alpha-cristobalite SiO$_2$ (101) surface carrying 4.9 × 10¹⁴ single silanols/cm², band of the scissor of NH2 bonded to Hf (one mode per cell) at the reacting site after the step O-HfCl3* + NH3 → O-HfCl2(NH2)* + HCl (earlier: HfCl4 binds at O-H and loses Cl as HCl), A$_{cell}$ = 1.6 nm²; r²SCAN+rVV10 (remark: such values missed their lab check in r2SCAN+rVV10; the product may have lower forms); harmonic vibrational frequency: 1537 cm⁻¹; harmonic wavenumber ν̃ of the deuterated analogue (D instead of H): 1141 cm⁻¹
F/W(110) at a coverage of 4.7 atoms/nm², recoil ejection of F from the surface, T = 0 K, cell area A = 0.85 nm², outward recoil ⊥ surface, outermost F bound to 2 substrate W atoms; PBEsol on r²SCAN geometries (remark: the same calculation in r2SCAN missed its lab check on differences between elements' cohesive energies); neutral F removal energy at frozen geometry: 5.72 eV
Ge dangling bond (backed by two Si and one Ge) with added H near the interface of SiO2 on relaxed Si0.5Ge0.5(001), at a depth of 0.5 Å in the Si$_{0.5}$Ge$_{0.5}$ from interface 2; HSE (remark: one site in one model; a lower structure may be missing; this method missed its lab check); binding energy (positive if bound) relative to interstitial H 8.6 Å into the Si0.5Ge0.5 (Fermi level at the VBM of Si0.5Ge0.5): 2.14 eV; binding energy (positive if bound) relative to interstitial H 8.6 Å into the Si0.5Ge0.5 (Fermi level at mid-gap of Si0.5Ge0.5): 2.09 eV; binding energy (positive if bound) relative to interstitial H 8.6 Å into the Si0.5Ge0.5 (Fermi level at the CBM of Si0.5Ge0.5): 1.16 eV
zinc-blende ZnSe, hydrogen interstitial, lowest-energy configuration for each charge state; DD-r²SCAN (remark: not checked against measurements); lowest of the three principal elastic dipole components, charge -1, Fermi level pinned to the VBM (positive = lattice dilation): 0.2 eV; middle eigenvalue of the elastic dipole tensor, charge state -1, E$_F$ at the valence band maximum (positive for lattice expansion): 2.0 eV; P$_{max}$(q = -1, E$_F$ = E$_{VBM}$), largest eigenvalue of the elastic dipole tensor (positive = expansion): 2.8 eV